- monoclinic hafnium(IV) oxide, (S_O + W_Hf) complex, charge -1, spin 3/2, on the O site with 3 Hf at a mean 2.08 Å, about C1 symmetry, nucleus: Hf with 6 O at 2.09 to 2.21 Å and 1 S at 2.40 Å, 4.39 Å from the atom with the most spin: HSE06 (remark: hardly checked against measurements for such a metal; the isotropic part lacks core polarization) isotropic ¹⁷⁷Hf hyperfine coupling a 8.76 MHz, axial ¹⁷⁷Hf hyperfine coupling b (A∥ = a + 2b) 0.54 MHz